Within HSE06, yttrium replacing magnesium (Y(Mg)) in Mg3CdTe4 (P-43m, No. 215) (alloy with ordered site occupancies) is found to have a distance from the Y atom to its nearest neighbour, Te (charge +1) of 2.94 Å, a displacement of the Y atom from the lattice site (charge +1) of 0.02 Å, a distance from the Y atom to its nearest neighbour, Te (charge -1) of 2.96 Å and a displacement of the Y atom from the lattice site (charge -1) of 0.35 Å. Within PBEsol ΔSCF on HSE06 geometries, a Zr atom (bonded to 5 O at 2.05 to 2.14 Å; 2.5 Å from the defect's centre; 0.9 Å into the amorphous ZrO2 from the interface) at an O vacancy (charge -1; spin moment 1 μB; 1.9 Å into the amorphous ZrO2 from the interface) in a stack of bilayer of a-ZrO2 on top of a-Al2O3 (remark: atoms' shifts narrowly missed their lab check; one small model of the interface; the mean of any spin-split line; includes a move of the unpaired electrons, which photoemission may not show) is found to have a core-level Zr 3d binding-energy shift (relative to the same atom without the defect) of -1.72 eV. the first intermediate in the aqueous cleavage of the B-N bond of B(NH2)2-NHB(NH2)2 (a cluster model of boron nitride) by OH⁻ (3 further explicit waters, etchant at 1 mol/L, associative path; at this point: adduct) was studied in ωB97M-V/SMD//B3LYP-D4, where its B-N Wiberg bond order (bond to the leaving group) equals 0.81, its intrinsic atomic orbital charge on the central B equals 0.75 e, its intrinsic atomic orbital charge on the leaving N equals -0.86 e and its B-O Wiberg bond order (new bond) equals 0.76. Within RPBE//rev-vdW-DF2, the reaction Rh(acac)(cod)* → Rh(cod)* + acac* on Rh(111) precovered with 10.2 Si per nm² (1.57 nm² cell, acac: acetylacetonate, cod: 1,5-cyclooctadiene) (remark: only an estimate, as no saddle converged; it binds differently on the clean surface; the clean surface's value is doubtful) is found to have an energy of the transition state less that on the clean surface, both relative to the gas of -1.68 eV. (CH3)3CNH2(ads) on PhEt/Ru(0001) (PhEt coverage 1.3 nm⁻²) (1.59 nm² cell, PhEt: ethylbenzene) was studied in RPBE//rev-vdW-DF2 (remark: the same calculation in rev-vdW-DF2 missed its lab check on clean surfaces), where its adsorption energy (negative if bound) equals -0.05 eV. An N atom (in C2H8N, which has no bond to the surface; bonded to 2 H and 2 C; donating 2 H bonds to S) of reacted HNMe2 (turned into C2H8N (with H from the slab, with no bond to the surface)) on sphalerite-type ZnS(110) with one H2S for each top-layer Zn, one third of them dissociated into SH and H (0.82 nm⁻² coverage) was studied in r²SCAN on r²SCAN+rVV10 geometries (remark: the surface is metastable, as it has a lower form; other products may be lower), where its Bader charge of N (ground state) equals -1.21 e, its Bader charge of N (with the core hole, counting its charge) equals -1.24 e and its adsorbate's gain of Bader electrons with the core hole (which overstates the charge transfer) equals 0.25. An O atom (bonded to 4 Hf at 2.12 to 2.29 Å; 4.0 Å from the defect's centre; 4.1 Å into the monoclinic HfO2(010) from the electrode's outer plane) at N on O's site (1.5 Å outside the electrode's outer plane) in a stack of W(110)/m-HfO2(010)/W(110) MIM stack was studied in LAK ΔSCF on r²SCAN geometries (remark: atoms' shifts narrowly missed their lab check; one small model of the interface; atoms move off their sites; the oxide's binding energies are probably too high), where its core-level O 1s binding energy (from the Fermi level, calibrated to one measured line) equals 531.34 eV. Within rev-vdW-DF2, an ordered monolayer of the sulfonic acid C12H26O3S (R-SO3H → RSO3* + H*, R = dodecyl, H* on a surface anion) on bare tetragonal SrTiO3(001), SrO-ended (4.95 molecules per nm², 3 per cell) (remark: this kind of calculation missed its lab check; such changes were mostly too negative) is found to have a change in work function on coating (the step in the vacuum level, with no band bending) of 1.99 eV. A Zn atom (bonded to 4 O; 2.35 Å from the defect) at interstitial H (charge +1; as a hydroxyl; nearest metals Zn at 2.3 Å, Zn at 2.5 Å, In at 2.6 Å, In at 2.9 Å and Zn at 2.9 Å) in a-InZnO (In:Zn = 1:3) was studied in r2SCAN (remark: not checked against measurements; a learned potential made the glass; includes a lasting rearrangement of the glass; without the cell's charged background, about 0.2 eV higher per unit of positive charge; with the core hole its sign may differ), where its initial-state Zn 1s binding-energy shift (relative to its element's mean in the defect-free film) equals -0.01 eV and its initial-state Zn 1s binding-energy shift (relative to the same atom without the defect) equals 0.18 eV. Indium replacing hafnium (In(Hf)) in HfO2 (Pca21, No. 29) (spin state with total moment 2 μB for defect charge +1 and 1 μB for defect charge 0) was studied in DD-r²SCAN (remark: the same atoms are lower as another defect; from an extrapolated curve; such values missed their lab check), where its relaxation energy (charge +1, from the geometry of charge 0) equals 1.19 eV and its Huang Rhys factor (charge +1, from the geometry of charge 0) equals 37. Within optB86b-vdW on r²SCAN geometries, Ge on Mo's site in Mo3Al (Pm-3n) (rich limits set by the pure elements or spontaneous vacancies, ignoring other compounds) (remark: not checked against measurements) is found to have a solution energy (Mo-rich, Ge from bulk Ge) of 1.57 eV and a solution energy (Al-rich, Ge from bulk Ge) of 1.26 eV. Within ωB97X-D3(BJ), the gas-phase ligand exchange HfH2Cl2 + AlH3 → HfH3Cl + AlH2Cl is found to have a Hf-H distance (new bond in the first product) of 1.85 Å, a Hf-H Mayer bond order (new bond in the first product) of 0.97, a Hirshfeld charge on the Hf in the first product of 0.72 e, a Al-Cl distance (new bond in the second product) of 2.10 Å, a Al-Cl Mayer bond order (new bond in the second product) of 1.18 and a Hirshfeld charge on the Al in the second product of 0.52 e. The band of the bend of OH bonded to Hf and Si (one mode per cell) at the reacting site before the step O-HfCl3* + H → O-HfCl2* + HCl (earlier: HfCl4 binds at O-H and loses Cl as HCl) on α-cristobalite SiO2(101) with 4.9 single silanols per nm² (1.6 nm² cell) was studied in PBEsol (remark: not checked against measurements; rough, from few k-points), where its infrared intensity (per cell, summed over both in-plane directions) equals 120 km/mol. Within r²SCAN+rVV10, a single cobalt adatom on Cu(100) whose surface layer is a quarter Ga (remark: this method missed its lab check on metal adatoms; the added element's arrangement is assumed) is found to have an adsorption energy from the free atom (negative if bound) of -3.398 eV. Within HSE06, niobium replacing zirconium (Nb(Zr)) in m-ZrO2 (spin state with total moment 0 μB for defect charge +1 and 1 μB for defect charge 0) is found to have a transition level above valence band (+1/0) of 3.82 eV and a transition level below conduction band (+1/0) of 1.47 eV. Within DD-PBE0 on HSE06 geometries, the carbon–magnesium complex (C(Si)–Mg(Si)) in 4H-SiC (4H polytype, charge 0, spin 1, on the hexagonal site of Si and the quasi-cubic site of Si, about C1 symmetry, nucleus: C with 3 Si at 1.85 Å and 1 Mg at 2.17 Å, 3.15 Å from the atom with the most spin) (remark: the ground state is unsure) is found to have an isotropic ¹³C hyperfine coupling a of 16.8 MHz, an axial ¹³C hyperfine coupling b (A∥ = a + 2b) of 19.8 MHz and a net spin on the atom (in its Voronoi cell) of 0.417 electrons. diffusion of the interstitial O along the coincidence interface of tetragonal MoSi2(110) with two sheets of graphene (4 surface cells on 13 of graphene, rotated 13.9°, with graphene strained by 2.1% and 1.8%) was studied in rev-vdW-DF2 (remark: the same calculation in r2SCAN missed its lab check; an idealized interface), where its segregation energy from the same defect in bulk MoSi2 (negative if bound) equals -3.86 eV. the reaction SiH2I2* → SiHI2* + H* on Si-terminated MnP-type RhSi(011) (axes b < a < c) precovered with 4.4 PF3 per nm² (periodic surface cell of 1.58 square nanometres) was studied in RPBE//rev-vdW-DF2 (remark: it binds differently on the clean surface; the clean surface's value is doubtful), where its energy of the transition state less that on the clean surface, both relative to the gas equals 2.14 eV. Within RPBE on rescaled rev-vdW-DF2 geometries, O out-diffusion at the N-terminated ε-TaN(10-11) surface (1.2 O atoms/nm², from the lowest-energy site at a depth of 2.15–4.3 Å to the lowest-energy site within 2.15 Å below the surface) (remark: not checked against measurements; the saddle leads to a state with a displaced host atom; not the effective barrier, as the route passes a lower minimum that would trap the atom) is found to have an energy of the saddle point relative to the starting site (without zero-point energy) of 0.99 eV. the reaction Si2Cl6* → SiCl2SiCl3* + Cl* on Si-terminated TaSi2(10-12) precovered with 6.5 CH3O per nm² (periodic surface cell of 1.53 square nanometres) was studied in r²SCAN+rVV10//rev-vdW-DF2 (remark: the same calculation in rev-vdW-DF2 missed its lab check on clean surfaces' barriers; the surface itself rearranges; the barrier may be too low, as DFT didn't follow the whole path), where its activation barrier from the adsorbed reactant equals 1.48 eV and its energy of the transition state relative to the gas-phase reactant equals 1.07 eV. Within r²SCAN+rVV10, F2 adsorbed on fluorinated rutile TiO2(110) with 5.2 terminal and 5.2 bridging F per nm² (coverage 0.87 per nm², reacted: split into 2 × F (on Ti), 1 F-F bond opened) (remark: not checked against measurements; depends on the slab's thickness; the surface is metastable, as it has a lower form; other products may be lower) is found to have a reactive adsorption energy from the gas (negative if exothermic) of -1.39 eV. Copper replacing zinc (Cu(Zn)) in wurtzite ZnO (q = +1, S = 2/2, without phonon–carrier scattering, orientational average) was studied in r²SCAN + T-matrix and Boltzmann transport (remark: this method missed its lab check on dopants that give free carriers; the defect's scattering is probably a little low; leaves out scattering by the defect's spin or reorientation; the change in the bonds probably reaches beyond the atoms calculated; sensitive to a small gap between the defect's levels), where its lattice thermal conductivity at 300 K (1e17 defects/cm³) equals 48.1 W/(m K), its lattice thermal conductivity at 300 K (1e18 defects/cm³) equals 48.0 W/(m K), its lattice thermal conductivity at 300 K (1e19 defects/cm³) equals 46.9 W/(m K), its lattice thermal conductivity at 300 K (1e20 defects/cm³) equals 39.3 W/(m K) and its lattice thermal conductivity at 300 K (1e21 defects/cm³) equals 20.2 W/(m K). Within RPBE, N solute diffusion along the fcc-Ir Σ7 (321)/[-111] symmetric tilt GB (remark: the same calculation in r2SCAN missed its lab check) is found to have a migration barrier of the interstitial N (along [-111]) of 0.90 eV and a migration barrier of the interstitial N (along [1-45]) of 1.11 eV. Within r²SCAN+rVV10//rev-vdW-DF2, SiH3OCH(CH3)2 adsorbed on Si/Ti-terminated Ti5Si3(0001) (remark: the same calculation in rev-vdW-DF2 missed its lab check; run without spin, with rev-vdW-DF2's change with spin added; the program warned about an electronic state) is found to have an adsorption energy (negative if bound) of -3.16 eV and a formation energy (against CH4(g), H2O(g), SiH4(g) and H2(g)) of -1.50 eV.